Formula  Space group  System  Method  Remark  Overall reaction energy per atom removed [eV]
alpha-AlF3 (01-12), 5-fold coordinated site  -  reaction Al* + 3 F* + 3 HNMe2(g) → Al vacancy + Al(NMe2)3(g) + 3 HF(g) at a top Al atom (originally bonded to 5 F), 1.92 nm² cell  ωB97M-V//r2SCAN+rVV10  r2SCAN+rVV10 missed its lab check on which materials etch  8.54
bare (111) facet of bixbyite-structured In2O3  -  reaction In* + 3 HCl(g) + 2 THF(g) → In vacancy holding 3 H + InCl3(THF)2(g) at a top In atom (originally bonded to 5 O), 1.78 nm² cell  RPBE//r2SCAN+rVV10  not checked against measurements  -2.40
(10-14) surface of MgCl2  -  reaction Mg* + 2 Cl* + HBr(g) → Mg vacancy + MgClBr(g) + HCl(g) at a top Mg atom (originally bonded to 5 Cl), 1.56 nm² cell  HSE06-D3(BJ)//r2SCAN+rVV10  r2SCAN+rVV10 missed its lab check on which materials etch  3.37
(100) surface of LiF  -  reaction Li* + F* + Sn(acac)2(g) → Li vacancy + Li(acac)(g) + SnF(acac)(g) at a top Li atom (originally bonded to 5 F), 1.18 nm² cell  r2SCAN+rVV10  this method missed its lab check on which materials etch  3.24
(100) surface of HfF4  -  reaction Hf* + 4 F* + NH3(g) → Hf vacancy + HfF4(NH3)(g) at a top Hf atom (originally bonded to 6 F), 1.52 nm² cell  r2SCAN+rVV10  not checked against measurements  2.52
(0001) surface of fluorinated α-Al2O3, 15.3 F atoms/nm²  -  reaction Al* + 3 F* + CH3CN(g) → Al vacancy + AlF3(CH3CN)(g) at a top Al atom (originally bonded to 3 O and 3 F), 1.37 nm² cell  HSE06-D3(BJ)//r2SCAN+rVV10  not checked against measurements  3.17
m-HfO2(-111) chlorinated to 9.2 Cl per nm²  -  reaction Hf* + 4 Cl* + 3 C2H6(g) → Hf vacancy + HfCl(C2H5)3(g) + 3 HCl(g) at a top Hf atom (originally bonded to 4 O and 3 Cl), 1.31 nm² cell  r2SCAN+rVV10  this method missed its lab check on which materials etch; includes the strain of a crowded layer; may include a rearrangement of the surface  8.38
bulk ZrF4  C2/c  etch reaction ZrF4(s) + 3 HCOOH(g) → ZrF(HCOO)3(g) + 3 HF(g)  rev-vdW-DF2//r2SCAN+rVV10  only r2SCAN+rVV10 has a lab check's verdict  2.61
solid LaF3  P-3c1  etch reaction LaF3(s) + N2H4(g) → LaF3(N2H4)(g)  r2SCAN+rVV10  -  3.48
(010) surface of YF3  -  reaction Y* + 3 F* + 2 SiCl4(g) → Y vacancy + YFCl2(g) + 2 SiFCl3(g) at a top Y atom (originally bonded to 8 F), 1.66 nm² cell  rev-vdW-DF2//r2SCAN+rVV10  r2SCAN+rVV10 missed its lab check on which materials etch  4.81
solid ZnO  P63mc  etch reaction ZnO(s) + 2 HCl(g) + 2 PMe3(g) → ZnCl2(PMe3)2(g) + H2O(g)  ωB97M-V//r2SCAN+rVV10  only r2SCAN+rVV10 has a lab check's verdict  -1.98
β-ZrF4(100)  -  reaction Zr* + 4 F* + H2(g) → Zr vacancy + ZrHF3(g) + HF(g) at a top Zr atom (originally bonded to 6 F), 1.54 nm² cell  ωB97M-V//r2SCAN+rVV10  r2SCAN+rVV10 missed its lab check on which materials etch  5.60
bulk Ga2O3  C2/m  etch reaction 1/2 Ga2O3(s) + 3 CH3OH(g) → Ga(OCH3)3(g) + 1.5 H2O(g)  rev-vdW-DF2//r2SCAN+rVV10  only r2SCAN+rVV10 has a lab check's verdict  1.65
bulk SnF4  I4/mmm  etch reaction SnF4(s) + HCl(g) → SnF3Cl(g) + HF(g)  HSE06-D3(BJ)//r2SCAN+rVV10  only r2SCAN+rVV10 has a lab check's verdict  1.25
bulk Ru  P63/mmc  etch reaction Ru(s) + Hacac(g) → Ru(acac)(g) + 0.5 H2(g)  rev-vdW-DF2//r2SCAN+rVV10  only r2SCAN+rVV10 has a lab check's verdict; another spin state is close in energy  5.24
bulk ZnF2  P42/mnm  etch reaction ZnF2(s) + Hacac(g) → ZnF(acac)(g) + HF(g)  RPBE//r2SCAN+rVV10  only r2SCAN+rVV10 has a lab check's verdict  1.00